First-principles data

- wurtzite GaN, defect pair of cadmium replacing gallium and iron replacing gallium, charge -1, spin 5/2, about Cs symmetry, nucleus: Ga with 4 N at 1.90 to 1.95 Å, 3.24 Å from the atom with the most spin, mean of 2 alike: PBEsol on HSE06 geometries (remark: the isotropic part lacks core polarization) Fermi contact term for ⁶⁹Ga 9.25 MHz, ⁶⁹Ga anisotropic hyperfine parameter b (A∥ = a + 2b) 1.03 MHz
- monoclinic Ga2O3, strontium replacing gallium, charge +1, spin 1, on the Ga site with 6 O at a mean 2.00 Å, about Cs symmetry, nucleus: Ga with 6 O at 1.93 to 2.08 Å, 4.11 Å from the atom with the most spin, mean of 2 alike: PBEsol on HSE06 geometries (remark: a lower, rearranged state exists; the isotropic part lacks core polarization) Fermi contact term for ⁶⁹Ga -11.9 MHz, ⁶⁹Ga anisotropic hyperfine parameter b (A∥ = a + 2b) 1.09 MHz